Calculated properties

decomposition of Al(CH3)2* to Al(CH3)* + CH3* on the (110) face of CoAl terminated by both aluminum and cobalt and carrying 14.3 Al adatoms per square nanometer, 0.91 nm² cell by r²SCAN+rVV10//rev-vdW-DF2 (remark: the same calculation in rev-vdW-DF2 missed its lab check on clean surfaces' barriers; no saddle, as the path falls straight to the products; the slab's lower magnetic state isn't used; the top lies below the separated reactants or products) → highest energy on the proposed pathway, referenced to products adsorbed on separate slabs 1.03 eV
the reaction SiH4* → SiH3* + H* on Si-terminated MnP-type RhSi(011) (axes b < a < c) precovered with 4.4 PF3 per nm², 1.58 nm² cell by optB88-vdW//rev-vdW-DF2 (remark: the same calculation in rev-vdW-DF2 missed its lab check on clean surfaces' barriers; no saddle was found on the path) → highest energy on the proposed pathway, referenced to products adsorbed on separate slabs 0.37 eV
elementary step SiH2I2* → SiHI2* + H* on TaSi2(10-12) (Si termination) with N(CH3)2 pre-adsorbed at 3.9 per nm², 1.53 nm² cell by r²SCAN+rVV10//rev-vdW-DF2 (remark: the same calculation in rev-vdW-DF2 missed its lab check on clean surfaces' barriers; the surface itself rearranges; the layer rearranges into a higher form than its reference, and a lower one may exist; the barrier may be far too high, as the top wasn't joined to the reactant; no saddle, as the path falls straight to the products) → highest energy on the proposed pathway, referenced to products adsorbed on separate slabs 0.67 eV
Al(CH3)3* → Al(CH3)2* + CH3* on Al3Ti(110) with Al termination and a N(CH3)2 precoverage of 3.6 per nm², 1.4 nm² cell by optB88-vdW//rev-vdW-DF2 (remark: the same calculation in rev-vdW-DF2 missed its lab check on clean surfaces' barriers; the layer rearranges into a higher form than its reference, and a lower one may exist; an adsorbed state may be short-lived; the barrier may be far too high, as the top wasn't joined to the reactant; no saddle, as the path falls straight to the products; further bonds break past the saddle) → highest energy on the proposed pathway, referenced to products adsorbed on separate slabs 1.12 eV
elementary step N2O* → NO* + N* on N(CH3)2-covered Mo(110) with 4.5 preadsorbed N(CH3)2 per nm², 1.12 nm² cell by rev-vdW-DF2 (remark: this method missed its lab check on clean surfaces' barriers; the layer rearranges into a higher form than its reference, and a lower one may exist; no saddle, as the path falls straight to the products) → highest energy on the proposed pathway, referenced to products adsorbed on separate slabs 2.56 eV
I elimination from adsorbed SiH2I2 to adsorbed SiH2I on Si-terminated CoSi2(111) carrying 3.4 EtCp/nm², 1.49 nm² cell by r²SCAN+rVV10//rev-vdW-DF2 (remark: the same calculation in rev-vdW-DF2 missed its lab check on clean surfaces' barriers; the layer rearranges into a higher form than its reference, and a lower one may exist; the layer has a lower arrangement that the search missed; a lower path may have been missed; no saddle, and the path may rise further) → highest energy on the proposed pathway, referenced to products adsorbed on separate slabs 3.13 eV